formula & space group & case & method & remark & result & expt. \\
\hline
lead hafnium titanium oxide Pb$_2$HfTiO$_6$ & Imm2 & - & GGA-PBEsol & - & cell volume per atom 13.1 Å^3/atom & - \\
In$_7$AlP$_6$Sb$_2$ & Pm & - & PET-OMat-S (machine-learned potential) & - & compression modulus 52 GPa & - \\
intermetallic FePd & P3m1 & - & GGA-PBEsol & - & a-axis lattice constant 2.668 Å; c 8.602 Å; density 10.16 g/cm^3; nearest-neighbor distance averaged over all atoms 2.586 Å; min. NN distance for Pd 2.586 Å & - \\
ordered W$_{0.25}$Mo$_{0.75}$Te$_2$ & Pmm2 & - & rev-vdW-DF2 & doubtful & electron effective mass m* 0.49 m0 & - \\
tetragonal BaTiO$_3$ & - & +1.2% uniaxial strain along [110] & GGA-PBE & - & calculated electronic band gap 1.83 eV & BaTiO3 (P4mm): band gap = 3.3 eV (n-type) \\
intermetallic MoAg & Cmmm & +1% uniaxial strain along [001] & GGA-PBE & without LO-TO splitting & highest Γ-point phonon frequency 193 cm^-1 & - \\
θ-Al$_2$O$_3$ & C2/m & +1.12% shear strain between [001] and [010] & HSE06+D3(BJ) & - & calculated electronic band gap 6.27 eV & unstrained Al2O3 (θ, C2/m): band gap = 7.4 eV \\
Ge$_5$Si & P3m1 & - & GGA-PBEsol & - & lowest optical phonon frequency at Γ (imaginary shown as negative) 53.13 cm^-1 & - \\
intermetallic CoRu & P4/nmm & - & PET-OMat-S (machine-learned potential) & - & VRH shear modulus G 129.2 GPa; Hill Young's modulus E$_H$ 319.5 GPa; C$_{11}$ 392.4 GPa; C$_{12}$ 57.55 GPa; C$_{13}$ 159.5 GPa; C$_{33}$ 284.6 GPa & - \\
intermetallic NbW$_2$Mo & P4mm & - & PET-OMat-S (machine-learned potential) & - & compression modulus 252 GPa & - \\
delafossite CuScO$_2$ & R$\bar{3}$m & - & r²SCAN & - & lowest optical phonon frequency at Γ (imaginary shown as negative) 139.7 cm^-1 & - \\
ordered AlSe$_{0.5}$S$_{0.5}$ & P3m1 & P3m1 order with 33% unlike pairs & PBE+D3(BJ) & - & ΔE relative to the P$\bar{6}$m2 ordered structure (33% unlike pairs) 0.124 meV per atom & - \\
europium cadmium zinc phosphide EuCdZnP$_2$ & P3m1 & - & GGA-PBEsol & - & cell volume per atom 20.5 Å^3/atom & - \\
Pt2GeSi & Pmn21 & +2.4% shear strain between [001] and [100] & optB88-vdW & - & DOS within ~0.2 eV of E$_F$ 0.238 states/eV per atom & - \\
GeHf$_5$N$_8$ & Pm & - & GGA-PBE & - & calculated lowest direct bandgap 1.352 eV & - \\
strontium palladium zinc germanide SrPdZnGe$_2$ & I$\bar{4}$m2 & - & GGA-PBE & - & cell volume per atom 20.4 Å^3/atom & - \\